tetragonal Ti₆Ga₂C (space group P4/mmm, #123) / DFT-r2SCAN / 2p-projected electron count per C site in the occupied bands: 3.4 / C 2p-band center vs. E_F (occupied states): -3.88 eV
tetragonal Pd₆AuGe (space group P4/mmm, #123) / DFT-r2SCAN / 4d-projected electron count per Pd site in the occupied bands: 9.3 / Pd 4d-band center vs. E_F (occupied states): -2.59 eV / 5d-projected electron count per Au site in the occupied bands: 9.7 / Au 5d-band center vs. E_F (occupied states): -4.12 eV / 4s-projected electron count per Ge site in the occupied bands: 1.5 / Ge 4s-band center vs. E_F (occupied states): -9.07 eV
triclinic C₂₀H₂₃N₃O₆S₂ (space group P1, #1) / r2SCAN+rVV10 / 2p-projected electron count per C site in the occupied bands: 2.8 / normalized first moment of the occupied C 2p projected density of states about the VBM: -5.91 eV / 1s-projected electron count per H site in the occupied bands: 0.6 / normalized first moment of the occupied H 1s projected density of states about the VBM: -6.70 eV / 2p-projected electron count per O site in the occupied bands: 4.7 / normalized first moment of the occupied O 2p projected density of states about the VBM: -4.46 eV
tetragonal RuPdPt₁₄ (space group P4/mmm, #123) / DFT-r2SCAN / 4d-projected electron count per Ru site in the occupied bands: 7.0 / Ru 4d-band center vs. E_F (occupied states): -3.13 eV / 4d-projected electron count per Pd site in the occupied bands: 9.2 / Pd 4d-band center vs. E_F (occupied states): -2.88 eV / 5d-projected electron count per Pt site in the occupied bands: 8.9 / Pt 5d-band center vs. E_F (occupied states): -3.45 eV
orthorhombic V₃Zn (space group Cmmm, #65) / DFT-r2SCAN / 3d-projected electron count per V site in the occupied bands: 4.0 / V 3d-band center vs. E_F (occupied states): -1.44 eV / 3d-projected electron count per Zn site in the occupied bands: 9.9 / Zn 3d-band center vs. E_F (occupied states): -7.55 eV
tetragonal BaSr₂Al (space group P4/mmm, #123) / DFT-r2SCAN / 5p-projected electron count per Ba site in the occupied bands: 6.0 / Ba 5p-band center vs. E_F (occupied states): -14.64 eV / 3p-projected electron count per Al site in the occupied bands: 3.0 / Al 3p-band center vs. E_F (occupied states): -1.04 eV
rhombohedral Sn₃Se₄ (space group R3̄m, #166) / r2SCAN+rVV10 / 5s-projected electron count per Sn site in the occupied bands: 1.7 / Sn 5s-band center vs. E_F (occupied states): -6.53 eV / 5p-projected electron count per Sn site in the occupied bands: 1.9 / 4p-projected electron count per Se site in the occupied bands: 4.4 / Se 4p-band center vs. E_F (occupied states): -3.35 eV
orthorhombic Rb₂ZrTiS₅ (space group Cmc2₁, #36) / r2SCAN+rVV10 / 4p-projected electron count per Rb site in the occupied bands: 6.0 / normalized first moment of the occupied Rb 4p projected density of states about the VBM: -9.67 eV / 4d-projected electron count per Zr site in the occupied bands: 2.7 / 3d-projected electron count per Ti site in the occupied bands: 2.6 / 3p-projected electron count per S site in the occupied bands: 4.8 / normalized first moment of the occupied S 3p projected density of states about the VBM: -1.74 eV